First-principles data

Compound; Space group; Theory; Formation energy [eV per atom]
LiTaN2; No. 166; MACE-MPA-0+D3(BJ) (machine-learned potential); -0.99
B2 RhFe; No. 221; SCAN; -0.29